DFT results

| Compound | Symmetry | Theory | ρ(300 K) [μΩ cm] |
|---|---|---|---|
| DyCuIn | P-62m | r2SCAN | 27.3 |